Simulation summary

With r2SCAN molecular dynamics, we obtain for one impact of a neutral 5 eV Cl atom on monoclinic HfO2(-111) after fluorination to a coverage of 18.3 F/nm² (incident along the normal, on a line that passes 1.14 Å from F 1.0 Å above the top and 1.30 Å from Hf 0.5 Å below the top, slab at 0 K) (remark: the total energy wasn't well conserved; one trajectory, not a mean) a maximum O recoil energy in the slab of 0.20 eV, a maximum Hf recoil energy in the slab of 0.15 eV and a maximum F recoil energy in the slab of 1.13 eV.